interstitial hydrogen close to the interface between pseudomorphic Al0.25Ga0.75N and GaN(0001) (2.7 Å into the GaN from interface 1, the Ga face, (0001), of GaN against Al0.25Ga0.75N, bonded to 1 Ga + 1 N at charge +1, bonded to 3 Ga at charge -1) was studied in HISS (remark: one site in one model; shallow levels aren't counted), where its stable charge with the Fermi level at the VBM of GaN equals 1 e and its stable charge with the Fermi level at the CBM of GaN equals -1 e.
Within TASK, an N vacancy near the interface of Si3N4 on the polar faces of GaN (6.0 Å into the GaN from interface 2, the N face, (000-1), of GaN against Si3N4, at a site bonded to 4 Ga) (remark: one site in one model; shallow levels aren't counted) is found to have a stable charge with the Fermi level at the VBM of GaN of 1 e and a stable charge with the Fermi level at the CBM of GaN of -1 e.
Within r²SCAN, V_O near the SiO2/GaN interface on the polar faces of GaN (1.8 Å into the amorphous SiO2 from interface 2, the N face, (000-1), of GaN against SiO2, at a site bonded to 1 Ga + 1 Si) (remark: one site in one model; shallow levels aren't counted; the defect moves or rebonds away from this site) is found to have a stable charge with the Fermi level at the VBM of GaN of 2 e and a stable charge with the Fermi level at the CBM of GaN of 0.00 e.
an N dangling bond (backed by three Ga) with added H near the interface of Al2SiO5 on GaN(0001) (1.2 Å deep in GaN, interface 2, N-face (000-1) GaN/Al2SiO5) was studied in TASK (remark: one site in one model; shallow levels aren't counted; a lower structure may be missing), where its stable charge with the Fermi level at the VBM of GaN equals 1 e and its stable charge with the Fermi level at the CBM of GaN equals 0.00 e.
an H interstitial near where Al2O3 meets the (0001) face of GaN (3.7 Å into amorphous Al2O3 from interface 1, Ga face (0001) of GaN against Al2O3, bonded to 1 O at charge +1 and to 1 Al at charge -1) was studied in HSE06 (remark: one site in one model; shallow levels aren't counted; its depth differs with its charge), where its stable charge with the Fermi level at the VBM of GaN equals 1 e and its stable charge with the Fermi level at the CBM of GaN equals -1 e.
Within r²SCAN, an N dangling bond bonded to three Ga in the HfO2/GaN(0001) interfacial region (1.3 Å deep in GaN, interface 2, N-face (000-1) GaN/HfO2) (remark: one site in one model; shallow levels aren't counted; the defect moves or rebonds away from this site) is found to have a stable charge with the Fermi level at the VBM of GaN of 1 e and a stable charge with the Fermi level at the CBM of GaN of -1 e.